- RuSi (space group Pm-3m), (110) surface: rev-vdW-DF2 (remark: not checked against measurements) E_vac − E_F 5.16 eV
- gaseous Ta(NMe2)3, name: tris(dimethylamido)tantalum: ωB97M-V without VV10//ωB97X-D3(BJ) dipole moment 0.00 D
- a-InGaZnO (In:Ga:Zn = 1:3:6), Zn atom (bonded to 4 O; 3.12 Å from the defect) at interstitial H (charge -1; as a hydroxyl; nearest metals Zn at 2.5 Å, Ga at 2.5 Å, In at 2.6 Å, Zn at 2.6 Å and Zn at 2.9 Å): r2SCAN (remark: such values missed their lab check; a learned potential made the glass; metals trap two of the electrons, and in HSE06 such forms are almost never as stable as charge +1; includes a lasting rearrangement of the glass) nuclear quadrupole coupling constant C_Q of ⁶⁷Zn -25.3 MHz, quadrupole asymmetry parameter η 0.68
- reaction Al(iPr-amd)(C2H5)* → Al(iPr-amd)* + C2H5* on Al/Co-terminated CoAl(110), iPr-amd: N,N'-diisopropylacetamidinate: optB88-vdW//rev-vdW-DF2 (remark: this method puts whole depositions too far uphill) energy change of the surface reaction, each species adsorbed on its own -0.25 eV
- α-Ge, Al interstitial defect (Al_i), defect charge of +1: r2SCAN isotropic on-site force constant of Al 5.9 eV/Å²
- polar orthorhombic ZrO2, substitutional Rh impurity at the Zr site (RhZr), best-case growth conditions for incorporation, μ_Rh = -0.32 eV and μ_Zr = -8.63 eV with the elemental standard states as zero: r2SCAN with HSE06 band edges (remark: not checked against measurements) defect formation energy at the valence band maximum (q = -3) 11.31 eV, ΔH_f (E_F = E_VBM + E_g/2) 1.01 eV
- the gas-phase dissociative ionization e⁻ + ZnMe(nBu) → ZnMe⁺ + nBu + 2 e⁻: ωB97M-V//ωB97X-D3(BJ) (remark: not checked against measurements) thermochemical onset at 0 K 10.19 eV
- a proton bound to N at the 180° domain wall on (10-10) in wurtzite GaN, the zigzag inversion boundary IDB*, charge +1, one defect per 99 Å² of wall: PBEsol on r2SCAN+rVV10 geometries (remark: not checked against measurements; uncorrected for its images' field, which can attract the wall) energy of attraction between the defect and the domain wall (negative if they repel) 0.546 eV, defect energy offset between the two domains, magnitude 0.000 eV
- alpha-quartz SiO2, substitutional C impurity at the O site adjacent to a Cu interstitial defect (C_O–Cu_i), charge 0, spin 1/2, about C1 symmetry, nucleus: O with 2 Si at 1.60 to 1.65 Å, 2.79 Å from the atom with the most spin: DD-PBE0 on HSE06 geometries a_iso(¹⁷O) -8.57 MHz, A_dip(¹⁷O) (A∥ = A_iso + 2A_dip) -1.92 MHz, ¹⁷O quadrupole coupling constant -5.42 MHz, ∫(ρ↑ − ρ↓) dV over the atom's Voronoi cell 0.010 electrons
- gas-phase reaction ZnCl(NHiPr) → ZnCl + NHiPr: a collision-limit estimate on PBE0-D3(BJ) (remark: not checked against measurements) upper-bound log10 k(p→∞) at 200 °C, with k in s⁻¹ -14.5, upper-bound log10 k(p→∞) at 300 °C, with k in s⁻¹ -8.7, upper-bound log10 k(p→∞) at 400 °C, with k in s⁻¹ -4.6
- ZrF4(100) in the β phase, reaction Zr(acac)4* → Zr vacancy + Zr(acac)4(g) at a top Zr atom (originally bonded to 6 F), lateral cell area of 1.54 nm²: rev-vdW-DF2//r2SCAN+rVV10 (remark: not checked against measurements; a state may be metastable; crowded by its periodic images) desorption energy of the etching product 2.89 eV
- the aqueous cleavage of the Ge-Si bond of Ge(OH)3-SiH3 (a cluster model of SiGe) by HF2⁻, 3 further explicit waters, etchant at 1 mol/L, associative path: ωB97M-V/SMD//B3LYP-D4 (remark: this method missed its lab check) relative electronic energy of the pre-reactive complex (separated reactants set to zero) -58.4 kJ/mol, electronic energy of the first saddle point (Ge–F bond formation) measured from the separated reactants -31.7 kJ/mol, ΔE_elec of the first intermediate (adduct) vs. separated reactants -49.8 kJ/mol, electronic energy of the second transition state (Ge–Si bond breaking) with respect to the isolated reactants 86.9 kJ/mol, electronic energy of the second intermediate (bond cleaved, new group on the central atom) relative to the separated reactants 83.3 kJ/mol, electronic energy of the third transition state (2 hydrogen transfers) with respect to the isolated reactants 110.7 kJ/mol